Q: What does DFT-r2SCAN give for Cu2CdSiTeSe3 (Cm)?
A: The average phonon frequency of the Cu atoms is 115 cm⁻¹, the average phonon frequency of the Cd atoms is 94 cm⁻¹, the average phonon frequency of the Si atoms is 336 cm⁻¹, the average phonon frequency of the Te atoms is 121 cm⁻¹ and the average phonon frequency of the Se atoms is 155 cm⁻¹.

Q: What does r²SCAN+U give for Ba3FeSbO7 (I4mm)?
A: The average phonon frequency of the Ba atoms is 112 cm⁻¹, the average phonon frequency of the Fe atoms is 238 cm⁻¹, the average phonon frequency of the Sb atoms is 239 cm⁻¹ and the average phonon frequency of the O atoms is 370 cm⁻¹.

Q: What does DFT-r2SCAN give for Nb3Ir (Pm-3n)?
A: The average phonon frequency of the Nb atoms is 183 cm⁻¹ and the average phonon frequency of the Ir atoms is 115 cm⁻¹.

Task: estimate the DFT-r2SCAN result for SrCu(SO4)2 (P-1).
Answer: average phonon frequency of the Sr atoms 101 cm⁻¹, average phonon frequency of the Cu atoms 188 cm⁻¹, average phonon frequency of the S atoms 681 cm⁻¹ and average phonon frequency of the O atoms 511 cm⁻¹

Task: estimate the DFT-r2SCAN result for monoclinic SrCuP2O7 (P21/c).
Answer: average phonon frequency of the Sr atoms 129 cm⁻¹, average phonon frequency of the Cu atoms 201 cm⁻¹, average phonon frequency of the P atoms 638 cm⁻¹ and average phonon frequency of the O atoms 518 cm⁻¹

Q: What does r²SCAN+rVV10 give for tetragonal ZrTe4 (P4/mcc)?
A: The average phonon frequency of the Zr atoms is 162 cm⁻¹ and the average phonon frequency of the Te atoms is 104 cm⁻¹.

Q: What does DFT-r2SCAN give for Ba2La3Si3O12F (P63/m)?
A: The average phonon frequency of the Ba atoms is 109 cm⁻¹, the average phonon frequency of the La atoms is 133 cm⁻¹, the average phonon frequency of the Si atoms is 585 cm⁻¹, the average phonon frequency of the O atoms is 442 cm⁻¹ and the average phonon frequency of the F atoms is 216 cm⁻¹.

Task: estimate the r²SCAN+U result for BiFeSbO6 (P-3).
Answer: phonon band center 350 cm⁻¹, ΘD from the first moment of the phonon DOS 671 K, largest phonon band gap 10 cm⁻¹, zero-point energy (ZPE) 65.0 meV/atom and constant-volume specific heat capacity at 298 K 0.359 kJ/(kg K)

Task: estimate the DFT-r2SCAN result for LaFeSi (P4/nmm).
Answer: average phonon frequency of the La atoms 97 cm⁻¹, average phonon frequency of the Fe atoms 172 cm⁻¹ and average phonon frequency of the Si atoms 267 cm⁻¹

Q: What does r²SCAN+rVV10 give for triclinic C16H10CdN6S2 (P-1)?
A: The average phonon frequency of the Cd atoms is 102 cm⁻¹, the average phonon frequency of the C atoms is 854 cm⁻¹, the average phonon frequency of the N atoms is 642 cm⁻¹, the average phonon frequency of the H atoms is 1677 cm⁻¹ and the average phonon frequency of the S atoms is 229 cm⁻¹.

Q: What does r²SCAN+U+rVV10 give for trigonal Na3MoCl6 (P-31c)?
A: The average phonon frequency of the Na atoms is 158 cm⁻¹, the average phonon frequency of the Mo atoms is 181 cm⁻¹ and the average phonon frequency of the Cl atoms is 167 cm⁻¹.

Q: What does DFT-r2SCAN give for monoclinic YAu2(SO4)4 (C2/m)?
A: The average phonon frequency of the Y atoms is 150 cm⁻¹, the average phonon frequency of the Au atoms is 129 cm⁻¹, the average phonon frequency of the S atoms is 675 cm⁻¹ and the average phonon frequency of the O atoms is 522 cm⁻¹.

Q: What does DFT-r2SCAN give for Pr2Sn2O7 (Fd-3m)?
A: The average phonon frequency of the Pr atoms is 136 cm⁻¹, the average phonon frequency of the Sn atoms is 213 cm⁻¹ and the average phonon frequency of the O atoms is 425 cm⁻¹.

Q: What does DFT-r2SCAN give for B2 PrCd?
A: The average phonon frequency of the Pr atoms is 84 cm⁻¹ and the average phonon frequency of the Cd atoms is 75 cm⁻¹.

Task: estimate the DFT-r2SCAN result for orthorhombic PdP2O6 (Pmna).
Answer: average phonon frequency of the Pd atoms 189 cm⁻¹, average phonon frequency of the P atoms 632 cm⁻¹ and average phonon frequency of the O atoms 554 cm⁻¹

Q: What does DFT-r2SCAN give for Ag3Bi3SnS8 (R-3m)?
A: The average phonon frequency of the Ag atoms is 65 cm⁻¹, the average phonon frequency of the Bi atoms is 74 cm⁻¹, the average phonon frequency of the Sn atoms is 129 cm⁻¹ and the average phonon frequency of the S atoms is 194 cm⁻¹.